Computed values

We ran LAK on r2SCAN geometries on an O atom (bonded to 3 Ga; 2.84 Å from the defect) at interstitial H (charge -1; as H on metal; nearest metals Ga at 1.6 Å, Zn at 2.2 Å, Zn at 2.8 Å, Ga at 2.9 Å and Ga at 3.0 Å) in amorphous Ga-Zn oxide (Ga:Zn = 5:1) (remark: such values missed their lab check; a learned potential made the glass; usually not the lowest form at this charge) and found that its electric quadrupole coupling constant C_Q of the O-17 nucleus is 5.67 MHz.

When (0001)-oriented wurtzite-type Al0.67Sc0.33N between Ru(0001) electrodes at zero bias (8 cation planes thick, ordered alloy with zigzag chains of the rarer cation, hcp Ru strained to fit the film, abrupt single-domain model, with 1/3 N removed for each outermost cation at its top interface, polarized away from the top interface) is calculated with TASK on r2SCAN+rVV10 geometries (remark: not checked against measurements), the E_z in the film (+z along the out-of-plane polarization) is 2.8 MV/cm.